DFT results

r²SCAN+rVV10 predicts that a neutral Se interstitial in Co5Se8 (I-4m2) (26-atom cell, Co-rich) (remark: doubtful: it includes the strain energy of another functional's geometry) has an E_form of 2.6 eV.

optB88-vdW gives the H(i)^0 defect in Zn3Se2Te (C222, #21) (24 atoms per supercell, pure elements as reference) (remark: doubtful: it includes the strain energy of another functional's geometry) an E_form of 1.6 eV.

r²SCAN+D3(BJ)-ATM gives the Ta(Nb)^0 defect in TaNbW6 (Cmmm, #65) (32 atoms per supercell, pure elements as reference) an E_form of -0.1 eV.

DFT (LDA) gives the H(i)^0 defect in InAl6P4As3 (R3m, #160) (42 atoms per supercell, pure elements as reference) (remark: doubtful: it includes the strain energy of another functional's geometry) an E_form of 1.5 eV.

SevenNet-0+D3(BJ) (machine-learned potential) predicts that a neutral Al-on-As antisite in InAlAsSb (P3m1) (36-atom cell, from the pure elements) has an E_form of 1.7 eV.

MACE-MPA-0 (machine-learned potential) predicts that the Ga(P)^0 defect (next to 4 Ga) in InGa2Al3P6 (P3m1, #156) (48 atoms per supercell, pure elements as reference) has an E_form of 1.5 eV.

DFT (LDA) predicts that the V(Sr)^0 defect in SrCa2Au (P4/mmm, #123) (32 atoms per supercell, pure elements as reference) (remark: doubtful: it includes the strain energy of another functional's geometry) has an E_form of 0.7 eV.

AM05 gives the Sb(Br)^0 defect in Sr3SbBr3 (Pm-3m, #221) (28 atoms per supercell, pure elements as reference) (remark: doubtful: it includes the strain energy of another functional's geometry) an E_form of 4.2 eV.

DFT (PBEsol) predicts that the V(Y)^0 defect in YScIn2N4 (Cmmm, #65) (32 atoms per supercell, pure elements as reference) has an E_form of 8.6 eV.

hybrid DFT (HSE06) gives a neutral Sc-on-Mg antisite in Mg2Y3Sc (P4/mmm) (54-atom cell, from the pure elements) (remark: doubtful: it includes the strain energy of another functional's geometry) an E_form of 0.5 eV.

MS-B86bl gives the Se(S)^0 defect (site 2 of 9) in Sn8Ge2S9Se (P1, #1) (40 atoms per supercell, pure elements as reference) (remark: doubtful: it includes the strain energy of another functional's geometry) an E_form of 0.0 eV.

SevenNet-0 (machine-learned potential) predicts that a neutral Pt vacancy in WCr2PtN (P4/mmm) (40-atom cell, from the pure elements) has an E_form of 1.7 eV.

hybrid DFT (HSE06) gives the In(Al)^0 defect (next to 6 In and 3 La) in LaInAl (P31m, #157) (27 atoms per supercell, pure elements as reference) (remark: doubtful: it includes the strain energy of another functional's geometry) an E_form of 0.0 eV.

DFT (PBEsol) gives the V(Si)^0 defect (5-fold site) in La2Pt4GeSi3 (P-4m2, #115) (30 atoms per supercell, pure elements as reference) an E_form of 2.9 eV.

r²SCAN+rVV10 predicts that the V(Fe)^0 defect (site 1 of 3) in Sr4RuFe3O12 (P4/mmm, #123) (40 atoms per supercell, pure elements as reference) has an E_form of 6.0 eV.

PET-MAD-S 1.6 (machine-learned potential) gives the Sc(Rh)^0 defect (14-fold site) in ScRh4Ga3 (R-3m, #166) (32 atoms per supercell, pure elements as reference) an E_form of 0.6 eV.

DFT (PBEsol) predicts that the V(Sn)^0 defect in Pd3Sn (I4/mmm, #139) (32-atom cell, Pd-rich growth conditions) has an E_form of 1.3 eV.

DFT (PBEsol) gives the V(Cu)^0 defect in CuI3 (P-1, #2) (32-atom cell, Cu-rich growth conditions) an E_form of 0.6 eV.

DFT (LDA) gives the V(Nb)^0 defect in strontium pyroniobate (C2/m, #12) (33 atoms per supercell, pure elements as reference) (remark: doubtful: it includes the strain energy of another functional's geometry) an E_form of 14.6 eV.

DFT (PBEsol) predicts that a neutral Al interstitial in Sc6Al2CO (Fm-3m) (30-atom cell, from the pure elements) has an E_form of 3.6 eV.

MACE-MPA-0 (machine-learned potential) gives the V(O)^0 defect (site 1 of 3) in La6CO5 (C2/m, #12) (36 atoms per supercell, pure elements as reference) an E_form of 6.5 eV.

DFT (PBEsol) gives the Y(i)^0 defect in SrY2F8 (P4/mmm, #123) (33 atoms per supercell, pure elements as reference) an E_form of 2.6 eV.

SevenNet-l3i5 (machine-learned potential) gives the V(Sc)^0 defect (site 2 of 2) in Sc3In3Ga2N8 (P2/m, #10) (32 atoms per supercell, pure elements as reference) an E_form of 5.4 eV.

PET-OMAD-S+D3(BJ) (machine-learned potential) predicts that the V(Se)^0 defect (site 2 of 5) in Nb2Se9 (C2/c, #15) (44-atom cell, Se-rich growth conditions) has an E_form of 0.6 eV.